Calculated properties

YSb3S6 (No. 11), at 300 K
functional: r²SCAN+rVV10
phonon frequency below which 50% of the heat is carried for a grain size of 100 nm: 43 cm-1
phonon frequency below which 90% of the heat is carried for a grain size of 100 nm: 127 cm-1

CaMnGe2O6 (C2/c), at 300 K
functional: r²SCAN+U
phonon frequency below which 50% of the heat is carried for a grain size of 100 nm: 86 cm-1
phonon frequency below which 90% of the heat is carried for a grain size of 100 nm: 245 cm-1

magnesium rhodium iridium oxide Mg2RhIrO6 (No. 146), at 600 K
functional: DFT (r2SCAN)
phonon frequency below which 50% of the heat is carried for a grain size of 100 nm: 93 cm-1
phonon frequency below which 90% of the heat is carried for a grain size of 100 nm: 188 cm-1

gadolinium bismuth gold oxide GdBi2AuO6 (No. 10), at 300 K
functional: DFT (r2SCAN)
phonon frequency below which 50% of the heat is carried for a grain size of 100 nm: 57 cm-1
phonon frequency below which 90% of the heat is carried for a grain size of 100 nm: 256 cm-1

Cs2LiLa(BO3)2 (Pbcm), at 300 K
functional: DFT (r2SCAN)
phonon frequency below which 50% of the heat is carried for a grain size of 100 nm: 48 cm-1
phonon frequency below which 90% of the heat is carried for a grain size of 100 nm: 287 cm-1

magnesium tin oxide MgSn2O5 (No. 63), at 300 K
functional: DFT (r2SCAN)
phonon frequency below which 50% of the heat is carried for a grain size of 100 nm: 89 cm-1
phonon frequency below which 90% of the heat is carried for a grain size of 100 nm: 274 cm-1

FeSbO2F2 (No. 15), at 600 K
functional: r²SCAN+U
phonon frequency below which 50% of the heat is carried for a grain size of 100 nm: 76 cm-1
phonon frequency below which 90% of the heat is carried for a grain size of 100 nm: 320 cm-1

Ag2InBS4 (I-4), at 300 K
functional: DFT (r2SCAN)
phonon frequency below which 50% of the heat is carried for a grain size of 100 nm: 41 cm-1
phonon frequency below which 90% of the heat is carried for a grain size of 100 nm: 165 cm-1

BaY2Si3O10 (P21/m), at 300 K
functional: DFT (r2SCAN)
phonon frequency below which 50% of the heat is carried for a grain size of 100 nm: 63 cm-1
phonon frequency below which 90% of the heat is carried for a grain size of 100 nm: 275 cm-1

BaSr2MgSi2O8 (P-3m1), at 300 K
functional: DFT (r2SCAN)
phonon frequency below which 50% of the heat is carried for a grain size of 100 nm: 129 cm-1
phonon frequency below which 90% of the heat is carried for a grain size of 100 nm: 351 cm-1

Dy2CuB8O16 (No. 14), at 300 K
functional: DFT (r2SCAN)
phonon frequency below which 50% of the heat is carried for a grain size of 100 nm: 86 cm-1
phonon frequency below which 90% of the heat is carried for a grain size of 100 nm: 468 cm-1

BaB2Se4 (No. 9), at 300 K
functional: r²SCAN+rVV10
phonon frequency below which 50% of the heat is carried for a grain size of 100 nm: 38 cm-1
phonon frequency below which 90% of the heat is carried for a grain size of 100 nm: 207 cm-1

LiBC (No. 194), at 300 K
functional: DFT (r2SCAN)
phonon frequency below which 50% of the heat is carried for a grain size of 100 nm: 339 cm-1
phonon frequency below which 90% of the heat is carried for a grain size of 100 nm: 721 cm-1

Li14P2O3N6 (No. 147), at 300 K
functional: DFT (r2SCAN)
phonon frequency below which 50% of the heat is carried for a grain size of 100 nm: 121 cm-1
phonon frequency below which 90% of the heat is carried for a grain size of 100 nm: 260 cm-1

BaB4S7 (No. 31), at 600 K
functional: DFT (r2SCAN)
phonon frequency below which 50% of the heat is carried for a grain size of 100 nm: 116 cm-1
phonon frequency below which 90% of the heat is carried for a grain size of 100 nm: 324 cm-1

RuAsP (No. 10), at 600 K
functional: DFT (r2SCAN)
phonon frequency below which 50% of the heat is carried for a grain size of 100 nm: 134 cm-1
phonon frequency below which 90% of the heat is carried for a grain size of 100 nm: 249 cm-1